Computed values

formula, system, theory, remark, result
gas-phase oxidative addition NbCp(CO)3 + H2 → NbH2Cp(CO)3, -, ωB97X-D3(BJ), -, "ΔrS(298 K, 1 bar) -120.8 J/(mol K); zero-point energy correction to the reaction enthalpy 11.2 kJ mol⁻¹"
gallium dangling bond back-bonded to three nitrogen atoms near the interface of SiO2 on polar Al0.25Ga0.75N faces, "0.6 Å into the Al0.25Ga0.75N from interface 1, the metal face, (0001), of Al0.25Ga0.75N against SiO2, total charge 0, reaction: among the atoms of Ga• + HF, a step that breaks O-H and forms O-H", r²SCAN + harmonic transition-state theory, "one path at one site in one model; a more direct path may be much lower; more than one step, with one saddle converged; only H's modes are counted; no tunnelling; not checked against measurements", deuterium kinetic isotope effect (kH/kD) for the backward reaction at 125 °C 5.0; deuterium kinetic isotope effect (kH/kD) for the backward reaction at 400 °C 2.6
(110) surface of molybdenum carrying 0.9 O per nm² on the terrace, "etch step *MoO + *O → MoO2(g) (the Mo is an adatom, and takes O from the terrace), 1.12 nm² surface cell", rev-vdW-DF2//r²SCAN+rVV10, not checked against measurements; its electronic state is in doubt; other bonds change too, surface reaction energy before product desorption 0.08 eV
B20 CoSi, Si-site P, r²SCAN, a doubtful electronic state; not checked against measurements, lowest eigenvalue of the elastic dipole tensor (positive for lattice expansion) -2.6 eV; intermediate eigenvalue of the elastic dipole tensor (positive for lattice expansion) -0.2 eV; maximum eigenvalue of the elastic dipole tensor Pij (positive = expansive) -0.2 eV
one Re atom on free-standing monolayer h-BN with a four-atom hole (one N and its three neighbours) whose 6 rim atoms are replaced by O, where it lands, r²SCAN+rVV10, -, Re Bader charge 0.06 e; site-projected moment of Re (Hirshfeld scheme) 4.95 μ_B; total spin moment of the cell 5 μ_B; minimum Re–O distance 3.45 Å; minimum Re–B distance 3.73 Å
reaction of H3O⁺(aq) with the InAs model cluster In(OH)2(H2O)-AsH2 that hydrolyzes the In–As bond, "explicit solvation by 3 extra waters, 1 molar etchant, hydrolytic mechanism", ωB97M-V/SMD//B3LYP-D4, this method missed its lab check; includes the metal's uptake of water; the metal may hold too few waters, "E_elec(RC) rel. to isolated reactants -126.5 kJ mol⁻¹; electronic energy of the first transition state relative to the separated reactants (3 H transfers) -2.8 kJ/mol; electronic energy of the intermediate relative to the separated reactants (with the bond whole and no new group other than water on the metal) -61.4 kJ/mol; ΔE(TS2, In–As cleavage) relative to separated reactants -43.6 kJ mol⁻¹; electronic energy change from the isolated reactants to the product complex -54.2 kJ mol⁻¹"
the gas-phase ion-pair formation e⁻ + SeBr(NH2) → Se(NH2)⁺ + Br⁻ + e⁻, -, B2GP-PLYP-D3(BJ)//ωB97X-D3(BJ), not checked against measurements, thermodynamic threshold (T = 0 K) 7.36 eV
free pair of neutral helium and bismuth atoms, "collision treated classically, repulsive wall only, lowest state found, as a function of relative translational energy", scalar-relativistic CCSD(T), not checked against measurements, transport cross-section σtr at E = 100 eV 2.02 Å²; transport cross-section σtr at E = 300 eV 1.03 Å²; transport cross-section σtr at E = 1000 eV 0.436 Å²; transport cross-section σtr at E = 3000 eV 0.172 Å²
gas-phase electron-impact dissociative ionization e + SiF(NH2)2 → Si(NH2)2⁺ + F + 2e, -, ωB97M-V//ωB97X-D3(BJ), not checked against measurements, thermodynamic threshold (T = 0 K) 12.67 eV
gas-phase reaction NI2 → NI + I, -, ωB97M-V//PBE0-D3(BJ), not checked against measurements, "enthalpy of bond dissociation at 298 K 114.2 kJ mol⁻¹; ΔG (298 K, 1 bar) 80 kJ mol⁻¹; ΔG (500 K, 1 bar) 57 kJ mol⁻¹; ΔG (700 K, 1 bar) 34 kJ mol⁻¹"
gas-phase DEA pathway from HfCl(NH2)3 to the fragment anion NH2⁻ and its neutral counterpart HfCl(NH2)2, -, B2GP-PLYP-D3(BJ)//ωB97X-D3(BJ), not checked against measurements, thermodynamic threshold (T = 0 K) 3.99 eV
gaseous SeI3⁻, "singlet, anion of: selenium triiodide", ωB97X-D3(BJ), -, Se Hirshfeld charge -0.01 e; minimum Hirshfeld charge on a single I atom -0.44 e; maximum Hirshfeld partial charge among the I atoms -0.11 e